Simulation summary

crystal & case & theory & remark & C 1s core-level binding energy (CLBE, from the surface's pre-adsorption vacuum level, aligned to one measured peak) [eV] \\
\hline
α-cristobalite SiO$_2$ (101) with silanol number α$_{OH}$ = 4.9 nm⁻² (single silanols) & C atom (in C9H17N2O3Zr; bonded to 3 H and N; one of 3 alike) of the adsorbed product of the step O-Zr(C5H5)(NMe2)2* + O3 → O-Zr(C5H5)(NMe2)(NMeCH2-OOOH)* (earlier: ZrCp(NMe2)3 binds at O-H and loses NMe2 as HNMe2), surface coverage 0.61 nm⁻² & HSE06 ΔSCF on r2SCAN+rVV10 geometries & its lab check passed, but had no case like this; the product may have lower forms & 291.15 \\